{"compound": "W3PdGe2Si3", "space_group": "Fmm2, #42", "method": "rev-vdW-DF2", "density of states within about 0.4 eV of the Fermi level [states/eV per atom]": 0.544}
{"compound": "ordered HfS0.5SeTe0.5", "space_group": "Pm, #6", "system": "neutral Se_S, 24-atom simulation cell", "method": "r2SCAN+D3(BJ)", "remark": "doubtful", "density of states within about 0.4 eV of the Fermi level [states/eV per atom]": 0.060}
{"compound": "CoAgAl", "space_group": "P3m1, #156", "system": "Li_Ag, sublattice concentration 1/9", "method": "PBEsol", "density of states within about 0.4 eV of the Fermi level [states/eV per atom]": 0.763, "spin polarisation near the Fermi level [%]": -40.26, "net spin moment of the cell [μB]": 8.819, "largest spin moment on one atom [μB]": 1.059}
{"compound": "hcp Re", "space_group": "P63/mmc", "system": "W substituting for Re, 1 in 36", "method": "PBEsol", "density of states within about 0.4 eV of the Fermi level [states/eV per atom]": 0.842}
{"compound": "Au5CuSn6", "space_group": "R-3, #148", "method": "LAK", "density of states within about 0.4 eV of the Fermi level [states/eV per atom]": 0.338}
{"compound": "TiNbC2", "space_group": "R-3m", "system": "B substituting for C, 25% B", "method": "revPBE", "density of states within about 0.4 eV of the Fermi level [states/eV per atom]": 0.301}
{"compound": "WMoN2", "space_group": "Imm2", "system": "neutral N interstitial, 32-atom cell", "method": "PBE", "density of states within about 0.4 eV of the Fermi level [states/eV per atom]": 0.461}
{"compound": "ZrNb3C4", "space_group": "R-3m", "system": "P substituting for C (next to 3 Nb and 3 Zr), 25% P", "method": "r2SCAN", "density of states within about 0.4 eV of the Fermi level [states/eV per atom]": 0.393}
{"compound": "MnFePtNi9", "space_group": "P4mm, #99", "method": "PBEsol", "density of states within about 0.4 eV of the Fermi level [states/eV per atom]": 1.143, "spin polarisation near the Fermi level [%]": -42.25, "largest spin moment on one atom [μB]": 3.254}
{"compound": "face-centered cubic Pt", "method": "LDA", "remark": "doubtful", "density of states within about 0.4 eV of the Fermi level [states/eV per atom]": 1.560}
{"compound": "NbCo3", "space_group": "P4/mmm, #123", "system": "Pt_Co (site 1 of 2), doped with 16.7% platinum and biaxially strained by -2% in the (001) plane", "method": "revPBE", "density of states within about 0.4 eV of the Fermi level [states/eV per atom]": 0.738, "spin polarisation near the Fermi level [%]": -38.67, "net spin moment of the cell [μB]": 2.455, "largest spin moment on one atom [μB]": 0.700}
{"compound": "Hf3Ge2", "space_group": "P4/mbm, #127", "method": "PBE", "density of states within about 0.4 eV of the Fermi level [states/eV per atom]": 0.637}
{"compound": "rutile CrO2", "space_group": "P42/mnm, #136", "system": "neutral V_O, 24-atom simulation cell", "method": "PBEsol", "density of states within about 0.4 eV of the Fermi level [states/eV per atom]": 0.359, "spin polarisation near the Fermi level [%]": 95.19, "net spin moment of the cell [μB]": 18, "largest spin moment on one atom [μB]": 1.808}
{"compound": "Al4N3P", "space_group": "Amm2", "system": "neutral N vacancy (site 1 of 2), 32-atom cell", "method": "LDA", "density of states within about 0.4 eV of the Fermi level [states/eV per atom]": 0.126}
{"compound": "ordered HfZrTa0.5Nb0.5N3", "space_group": "C2, #5", "method": "revPBE", "density of states within about 0.4 eV of the Fermi level [states/eV per atom]": 0.333}
{"compound": "Li7Sn2", "space_group": "Cmmm, #65", "method": "PBE", "density of states within about 0.4 eV of the Fermi level [states/eV per atom]": 0.160}
{"compound": "CuAu7", "space_group": "Fm-3m", "method": "optB88-vdW", "density of states within about 0.4 eV of the Fermi level [states/eV per atom]": 0.308}
{"compound": "PdPb2", "space_group": "I4/mcm, #140", "method": "r2SCAN", "density of states within about 0.4 eV of the Fermi level [states/eV per atom]": 0.470}
{"compound": "Au2In3Sn", "space_group": "R3m, #160", "system": "neutral V_In (site 3 of 3), 24-atom simulation cell", "method": "PBEsol", "remark": "doubtful", "density of states within about 0.4 eV of the Fermi level [states/eV per atom]": 0.355}
{"compound": "CoWP", "space_group": "Pnma, #62", "method": "PBEsol", "density of states within about 0.4 eV of the Fermi level [states/eV per atom]": 0.618}
{"compound": "Ru4AlGe3", "space_group": "Im-3m, #229", "method": "PBE", "remark": "doubtful", "density of states within about 0.4 eV of the Fermi level [states/eV per atom]": 0.329}
{"compound": "Ta5Ge3", "space_group": "Fmmm, #69", "system": "neutral V_Ta (11-fold site), 32-atom simulation cell", "method": "AM05", "density of states within about 0.4 eV of the Fermi level [states/eV per atom]": 0.364}
{"compound": "ordered NbS1.5Se0.5", "space_group": "P3m1, #156", "method": "GFN1-xTB (tight binding)", "density of states within about 0.4 eV of the Fermi level [states/eV per atom]": 1.022}
{"compound": "AuCuAl4", "space_group": "Cmme, #67", "system": "Cd_Al (next to 11 Al and 4 Cu), Cd doping level: 12.5%", "method": "LDA", "density of states within about 0.4 eV of the Fermi level [states/eV per atom]": 0.384}